Simulation summary

## Si DB with Si_2O backbonding near the interface of HfO₂/SiO₂/Si(001), 0.5 Å into the Si from interface 4, the lower (001) face of Si against SiO2, total charge 0, reaction: Si• + H2 → Si-H + H
DFT (r2SCAN) results
remark: one path at one site in one model; the released atom ends up bonded, not free; the same calculation in HSE06 missed its lab check
forward barrier: 1.01 eV